transition-state theory on optB88-vdW//r2SCAN+rVV10 gives the reaction MoO2Cl2 → MoO2Cl* + Cl* at a full inhibitor layer of aniline (bound by aniline → C6H6N* + ½ H2; 3.0 per nm²) on pristine Rh(111) (0.99 nm² cell, gas at 10 Pa) (remark: not checked against measurements; its electronic state is in doubt; r2SCAN+rVV10's magnetism here may be an artefact; the product can fall back, so it assumes a further step that takes 1 s; with estimated vibrations) a log10 of the net rate per site in s⁻¹, ignoring competing reactions (250 °C) of -4.5, a log10 of the net rate per site in s⁻¹, ignoring competing reactions (400 °C) of -6.4 and a log10 of the net rate per site in s⁻¹, ignoring competing reactions (550 °C) of -7.6. transition-state theory on HSE06-D3(BJ)//r2SCAN+rVV10 predicts that the reaction [C2H2N3]* + HfCp(NMe2)3 → NMe2* + [C2H2N3]Hf(C5H5)(NMe2)2* (HfCp(NMe2)3 = (cyclopentadienyl)tris(dimethylamido)hafnium) at a full inhibitor layer of 1,2,4-triazole (bound by triazole + OH* → C2H2N3* + H2O; 4.2 per nm²) on amorphous HfO2 with 6.7 OH per 100 Å² of surface (1.19 nm² cell, gas at 10 Pa) (remark: not checked against measurements; an unconfirmed saddle; one patch of a glass that a learned potential made; the product can fall back, so it assumes a further step that takes 1 s; with estimated vibrations) has a log10 of the net rate per site in s⁻¹, ignoring competing reactions (150 °C) of -20.4, a log10 of the net rate per site in s⁻¹, ignoring competing reactions (250 °C) of -17.8 and a log10 of the net rate per site in s⁻¹, ignoring competing reactions (350 °C) of -16.3. transition-state theory on r2SCAN+rVV10 gives the reaction Hf(NMe2)4 → C8H23HfN4* + H* (by C-H scission, on the surface's metal atoms; Hf(NMe2)4 = tetrakis(dimethylamido)hafnium) at a full inhibitor layer of aniline (bound by aniline → C6H6N* + ½ H2; 3.9 per nm²), less one molecule per cell, on clean distorted cubic-phase TaN(100) (1.54 nm² cell, gas at 10 Pa) (remark: not checked against measurements; from a constrained structure, not a true saddle; its electronic state is in doubt; the ideal slab's distortion is peculiar to this cell; with estimated vibrations) a log10 of the net rate per site in s⁻¹, ignoring competing reactions (150 °C) of -8.1, a log10 of the net rate per site in s⁻¹, ignoring competing reactions (250 °C) of -8.2 and a log10 of the net rate per site in s⁻¹, ignoring competing reactions (350 °C) of -8.3. transition-state theory on rev-vdW-DF2//r2SCAN+rVV10 predicts that the reaction [C4H9S]* + MoOF4 → F* + [C4H9S]MoOF3* at a full inhibitor layer of butanethiol (bound by BuSH → C4H9S* + ½ H2; 6.1 per nm²) on pristine W(110) (1.48 nm² cell, gas at 10 Pa) (remark: not checked against measurements; from a constrained structure, not a true saddle; the adsorbed precursor is ionized, so this holds only at about one per cell; the separated products may be too high; the top may be a constrained point on the way into the layer; with estimated vibrations) has a log10 of the net rate per site in s⁻¹, ignoring competing reactions (250 °C) of -13.5, a log10 of the net rate per site in s⁻¹, ignoring competing reactions (400 °C) of -10.7 and a log10 of the net rate per site in s⁻¹, ignoring competing reactions (550 °C) of -9.1. transition-state theory on optB88-vdW//r2SCAN+rVV10 gives the reaction C4H11O3Si* + H2 → Si(nBu)(OH)3 + H* at a full inhibitor layer of butyltrihydroxysilane (bound by Si(nBu)(OH)3 → SiC4H11O3* + H*; 2.8 per nm²) on methylated amorphous SiO2 with 2.8 Si-CH3/nm² and 1.4 OH/nm² (model of SiOCH) (1.45 nm² cell, gas at 10 Pa) (remark: r2SCAN+rVV10 missed its lab check on layers' densities and losses; one patch of a glass that a learned potential made; the slab may have a lower form) a log10 of the net rate per site in s⁻¹, ignoring competing reactions (150 °C) of -28.0, a log10 of the net rate per site in s⁻¹, ignoring competing reactions (250 °C) of -22.2, a log10 of the net rate per site in s⁻¹, ignoring competing reactions (350 °C) of -18.2 and a log10 of the net rate per site in s⁻¹, ignoring competing reactions (450 °C) of -15.3. transition-state theory on optB88-vdW//r2SCAN+rVV10 gives the reaction Ru(C5H5)* + H2 → RuH* + CpH on amorphous WO3 with 4.1 OH per nm² (a model of tungsten's native oxide), carrying the product of O-H* + RuCp2 → O-Ru(C5H5)* + CpH (1.46 nm² cell, gas at 10 Pa) (remark: not checked against measurements; one patch of a glass that a learned potential made; the precursor's own reaction is doubtful; the product can fall back, so it assumes a further step that takes 1 s; with estimated vibrations) a log10 of the net rate per site in s⁻¹, ignoring competing reactions (150 °C) of -14.0, a log10 of the net rate per site in s⁻¹, ignoring competing reactions (250 °C) of -13.5, a log10 of the net rate per site in s⁻¹, ignoring competing reactions (350 °C) of -13.2 and a log10 of the net rate per site in s⁻¹, ignoring competing reactions (450 °C) of -13.0. transition-state theory on r2SCAN+rVV10 gives the reaction WCl5 → WCl4* + Cl* at a full inhibitor layer of bis(dimethylamino)dimethylsilane (bound by SiMe2(NMe2)2 → SiC4H12N* + C2H6N*; 1.1 per nm²) on clean TiN(100) (1.78 nm² cell, gas at 10 Pa) (remark: not checked against measurements; a higher saddle may lie on the way; its electronic state is in doubt; no saddle was found; the product can fall back, so it assumes a further step that takes 1 s; the products lie above the transition state; with estimated vibrations) a log10 of the net rate per site in s⁻¹, ignoring competing reactions (250 °C) of -8.0, a log10 of the net rate per site in s⁻¹, ignoring competing reactions (400 °C) of -6.2 and a log10 of the net rate per site in s⁻¹, ignoring competing reactions (550 °C) of -5.1. transition-state theory on r2SCAN+rVV10 predicts that the reaction Ru(EtCp)2 → C14H17Ru* + H* (by C-H scission; Ru(EtCp)2 = bis(ethylcyclopentadienyl)ruthenium) at a full inhibitor layer of 1,2-ethanedithiol (bound by ethanedithiol → C2H5S2* + ½ H2; 6.1 per nm²) on pristine Cu(111) (1.48 nm² cell, gas at 10 Pa) (remark: not checked against measurements; a surface atom is drawn up, over an unknown barrier; from a constrained structure, not a true saddle; the final products' energy is unknown; with estimated vibrations) has a log10 of the net rate per site in s⁻¹, ignoring competing reactions (150 °C) of -25.9, a log10 of the net rate per site in s⁻¹, ignoring competing reactions (250 °C) of -21.0 and a log10 of the net rate per site in s⁻¹, ignoring competing reactions (350 °C) of -17.7. transition-state theory on optB88-vdW//r2SCAN+rVV10 predicts that the reaction Ru(tmm)(CO)3 → C7H5O3Ru* + H* (by C-H scission; Ru(tmm)(CO)3 = tricarbonyl(trimethylenemethane)ruthenium) at a full inhibitor layer of butyltrihydroxysilane (bound by Si(nBu)(OH)3 → SiC4H11O3* + ½ H2; 5.1 per nm²), less one molecule per cell, on pristine Ru(0001) (1.57 nm² cell, gas at 10 Pa) (remark: not checked against measurements; an unconfirmed saddle; assumes that the H is carried off; the reference layer relaxed to a lower form; with estimated vibrations) has a log10 of the net rate per site in s⁻¹, ignoring competing reactions (150 °C) of -12.3, a log10 of the net rate per site in s⁻¹, ignoring competing reactions (250 °C) of -10.2 and a log10 of the net rate per site in s⁻¹, ignoring competing reactions (350 °C) of -8.7. transition-state theory on rev-vdW-DF2//r2SCAN+rVV10 predicts that the reaction MoCl5 → MoCl4* + Cl* at a full inhibitor layer of phenylphosphonic acid (bound by PhPO3H2 + OH* → PC6H6O3* + H2O; 3.6 per nm²) on amorphous Al2O3 with 7.2 OH per 100 Å² of surface (1.11 nm² cell, gas at 10 Pa) (remark: not checked against measurements; a higher saddle may lie on the way; an unconfirmed saddle; one patch of a glass that a learned potential made; the product can fall back, so it assumes a further step that takes 1 s; the slab has a lower form; with estimated vibrations) has a log10 of the net rate per site in s⁻¹, ignoring competing reactions (250 °C) of -25.7, a log10 of the net rate per site in s⁻¹, ignoring competing reactions (400 °C) of -23.0 and a log10 of the net rate per site in s⁻¹, ignoring competing reactions (550 °C) of -21.3. transition-state theory on r2SCAN+rVV10 gives the reaction N-H* + Ru(tmm)(CO)3 → N-Ru(CO)3(tmm·H)* (Ru(tmm)(CO)3 = tricarbonyl(trimethylenemethane)ruthenium) on Si(100)-(2×1) with one Si–NH2 and one Si–H per dimer and all Si–NH2 sites along the same edge of the row (1.18 nm² cell, gas at 10 Pa) (remark: this method missed its lab check on sticking probabilities; the product can fall back, so it assumes a further step that takes 1 s; the saddle may be that of another motion; with estimated vibrations) a log10 of the net rate per site in s⁻¹, ignoring competing reactions (150 °C) of -14.5, a log10 of the net rate per site in s⁻¹, ignoring competing reactions (250 °C) of -14.5, a log10 of the net rate per site in s⁻¹, ignoring competing reactions (350 °C) of -14.5 and a log10 of the net rate per site in s⁻¹, ignoring competing reactions (450 °C) of -14.4. transition-state theory on HSE06-D3(BJ)//r2SCAN+rVV10 predicts that the reaction O-H* + Hf(NMe2)4 → O-Hf(NMe2)3* + HNMe2 (Hf(NMe2)4 = tetrakis(dimethylamido)hafnium) at a full inhibitor layer of 3-hexyne (bound by hexyne + H* → C6H11*; 2.7 per nm²), less one molecule per cell, on OH-terminated a-MoO3 (4.1 OH/nm²) as a model for molybdenum native oxide (1.46 nm² cell, gas at 10 Pa) (remark: not checked against measurements; a surface atom is drawn up, over an unknown barrier; from a constrained structure, not a true saddle; one patch of a glass that a learned potential made; with estimated vibrations) has a log10 of the net rate per site in s⁻¹, ignoring competing reactions (150 °C) of 4.1, a log10 of the net rate per site in s⁻¹, ignoring competing reactions (250 °C) of 4.1 and a log10 of the net rate per site in s⁻¹, ignoring competing reactions (350 °C) of 3.7. transition-state theory on optB88-vdW//r2SCAN+rVV10 gives the reaction Ru(EtCp)2 → Ru(EtCp)* + EtCp* (Ru(EtCp)2 = bis(ethylcyclopentadienyl)ruthenium) at a full inhibitor layer of butylphosphonic acid (bound by BuPO3H2 → PC4H10O3* + ½ H2; 5.4 per nm²) on pristine Co(0001) (1.47 nm² cell, gas at 10 Pa) (remark: not checked against measurements; a surface atom is drawn up, over an unknown barrier; from a constrained structure, not a true saddle; the final products' energy is unknown; the top may be a constrained point on the way into the layer; with estimated vibrations) a log10 of the net rate per site in s⁻¹, ignoring competing reactions (150 °C) of -51.9, a log10 of the net rate per site in s⁻¹, ignoring competing reactions (250 °C) of -42.2 and a log10 of the net rate per site in s⁻¹, ignoring competing reactions (350 °C) of -35.6. transition-state theory on optB88-vdW//r2SCAN+rVV10 predicts that the reaction Ru(EtCp)(C7H8)* + H2 → RuH(C7H8)* + EtCpH on wurtzite CoO(0001) with 5.7 bridging OH per nm² (a model of cobalt's native oxide), carrying the product of Ru(EtCp)2 → C14H17Ru* + H* (by C-H scission, and then H2O leaves to the gas, taking the surface's OH with it) (1.40 nm² cell, gas at 10 Pa) (remark: not checked against measurements; a higher saddle may lie on the way; a lower path may exist; a spin crossing wasn't calculated; other bonds change too; the precursor's own reaction is doubtful; this method nearly closes the oxide's gap) has a log10 of the net rate per site in s⁻¹, ignoring competing reactions (150 °C) of -14.9, a log10 of the net rate per site in s⁻¹, ignoring competing reactions (250 °C) of -10.5, a log10 of the net rate per site in s⁻¹, ignoring competing reactions (350 °C) of -7.7 and a log10 of the net rate per site in s⁻¹, ignoring competing reactions (450 °C) of -6.0. transition-state theory on rev-vdW-DF2//r2SCAN+rVV10 gives the reaction Ru(dmpd)* + H2 → RuH* + Hdmpd on amorphous Si3N4 with 4.3 NH2 and 4.3 NH per nm², carrying the product of N-H* + Ru(dmpd)2 → N-Ru(dmpd)* + Hdmpd (1.16 nm² cell, gas at 10 Pa) (remark: not checked against measurements; a spin crossing wasn't calculated; its edge-sharing tetrahedra may be unusually reactive; one patch of a glass that a learned potential made; the precursor's own reaction is doubtful; the product can fall back, so it assumes a further step that takes 1 s; the saddle covers only part of the step; the slab has a lower form) a log10 of the net rate per site in s⁻¹, ignoring competing reactions (150 °C) of -14.7, a log10 of the net rate per site in s⁻¹, ignoring competing reactions (250 °C) of -13.8, a log10 of the net rate per site in s⁻¹, ignoring competing reactions (350 °C) of -12.3 and a log10 of the net rate per site in s⁻¹, ignoring competing reactions (450 °C) of -9.3. transition-state theory on r2SCAN+rVV10 predicts that the reaction MoF6 → MoF4* + F* + F* at a full inhibitor layer of butanal (bound by butanal → C4H7O* + ½ H2; 5.9 per nm²) on pristine Mo(110) (1.54 nm² cell, gas at 10 Pa) (remark: not checked against measurements; each molecule is taken to wait as the bound ion; from a constrained structure, not a true saddle; the adsorbed precursor is ionized, so this holds only at about one per cell; the inhibitors move aside, over an unknown barrier; the top may be a constrained point on the way into the layer; with estimated vibrations) has a log10 of the net rate per site in s⁻¹, ignoring competing reactions (250 °C) of -4.1, a log10 of the net rate per site in s⁻¹, ignoring competing reactions (400 °C) of -0.7 and a log10 of the net rate per site in s⁻¹, ignoring competing reactions (550 °C) of 0.1.